First-principles data

- BaZn2AlGe (space group I4mm): BLYP (remark: doubtful: it includes the strain energy of another functional's geometry) E_form -0.4 eV per atom
- Al2PBi (space group I-42d): rSCAN E_form -0.3 eV per atom
- YZn2Ge2 (space group Cmcm): HSE06 hybrid DFT (remark: doubtful: it includes the strain energy of another functional's geometry) E_form -0.4 eV per atom
- CsRbK2Pt2Te4 (space group C2): DFT-LDA (remark: doubtful: it includes the strain energy of another functional's geometry) E_form -0.8 eV per atom